DFT results

Within DFT (PBE), TiSiO₄ (space group F4̄3m) is found to have a G_VRH of 26.16 GPa, a Hill-averaged Young's modulus of 72.80 GPa, an elastic stiffness coefficient c11 of 134.8 GPa, an elastic stiffness coefficient c12 of 100.4 GPa and an elastic stiffness coefficient c44 of 34.64 GPa.
Within DFT (PBE), LiBiTe2 (space group R-3m) is found to have a G_VRH of 17.55 GPa, a Hill-averaged Young's modulus of 44.08 GPa, an elastic stiffness coefficient c11 of 59.56 GPa, an elastic stiffness coefficient c12 of 18.61 GPa and an elastic stiffness coefficient c13 of 17.99 GPa.
Within PET-OMat-S (machine-learned potential), PdNi₃ (space group Cmmm) is found to have a G_VRH of 81.20 GPa and a Hill-averaged Young's modulus of 213.1 GPa.
ScCd₂ (space group I4₁/amd) was studied in PET-OMat-S (machine-learned potential), where its G_VRH equals 18.63 GPa, its Hill-averaged Young's modulus equals 50.48 GPa, its elastic stiffness coefficient c11 equals 78.38 GPa, its elastic stiffness coefficient c12 equals 51.48 GPa, its elastic stiffness coefficient c13 equals 51.17 GPa and its elastic stiffness coefficient c33 equals 62.44 GPa.
BaPdZnAs2 (space group C2/m) was studied in PET-OMAD-S (machine-learned potential), where its G_VRH equals 23.10 GPa, its Hill-averaged Young's modulus equals 61.20 GPa, its VRH Poisson's ratio equals 0.325, its longitudinal acoustic velocity (polycrystalline average) equals 3.547 km s⁻¹, its transverse elastic wave velocity in the polycrystal equals 1.808 km s⁻¹ and its θ_D from the mean sound velocity equals 216.7 K.
rocksalt InN (space group Fm3̄m) was studied in PET-OMAD-S (machine-learned potential), where its G_VRH equals 99.70 GPa, its Hill-averaged Young's modulus equals 250.7 GPa, its energy difference ΔE with respect to the wurtzite phase equals 162.4 meV atom⁻¹, its VRH Poisson's ratio equals 0.257, its longitudinal acoustic velocity (polycrystalline average) equals 5.988 km s⁻¹ and its transverse elastic wave velocity in the polycrystal equals 3.424 km s⁻¹.
CuAl₂Se₄ (space group Fd3̄m) was studied in SevenNet-l3i5 (machine-learned potential), where its G_VRH equals 20.93 GPa, its Hill-averaged Young's modulus equals 57.12 GPa, its elastic stiffness coefficient c11 equals 86.02 GPa, its elastic stiffness coefficient c12 equals 62.49 GPa, its elastic stiffness coefficient c44 equals 30.78 GPa and its VRH Poisson's ratio equals 0.365.
Within PET-MAD-S 1.6 (machine-learned potential), InAl₅P₃As₃ (space group Cm) is found to have a G_VRH of 39.93 GPa, a Hill-averaged Young's modulus of 100.8 GPa, a VRH Poisson's ratio of 0.262, a H_V (empirical estimate) of 6.030 GPa, a longitudinal acoustic velocity (polycrystalline average) of 5.958 km s⁻¹ and a transverse elastic wave velocity in the polycrystal of 3.385 km s⁻¹.
Within r2SCAN+rVV10, cubic RbCdCl3 (space group Pm-3m) (on the lattice of CsCdCl3) is found to have a G_VRH of 15.73 GPa, a Hill-averaged Young's modulus of 40.94 GPa, an elastic stiffness coefficient c11 of 64.21 GPa, an elastic stiffness coefficient c12 of 19.43 GPa and an elastic stiffness coefficient c44 of 12.38 GPa.
Ga₃P₂As (space group P3m1) was studied in GFN1-xTB (tight binding), where its G_VRH equals 35.35 GPa, its Hill-averaged Young's modulus equals 89.78 GPa, its elastic stiffness coefficient c11 equals 117.8 GPa, its elastic stiffness coefficient c12 equals 42.69 GPa, its elastic stiffness coefficient c13 equals 34.86 GPa and its elastic stiffness coefficient c33 equals 124.4 GPa.
rock-salt CsCl (space group Fm-3m) was studied in r2SCAN+D3(BJ), where its G_VRH equals 6.29 GPa, its Hill-averaged Young's modulus equals 16.65 GPa, its elastic stiffness coefficient c11 equals 38.40 GPa, its elastic stiffness coefficient c12 equals 4.27 GPa and its elastic stiffness coefficient c44 equals 2.73 GPa. In the lab, CsCl (Pm-3m) shows a shear modulus of 10 GPa and a Young's modulus of 25 GPa.
Within DFT (PBE), Cd2SeTe (space group P3m1) is found to have a G_VRH of 13.54 GPa, a Hill-averaged Young's modulus of 36.42 GPa, an elastic stiffness coefficient c11 of 58.38 GPa, an elastic stiffness coefficient c12 of 32.14 GPa and an elastic stiffness coefficient c13 of 26.29 GPa.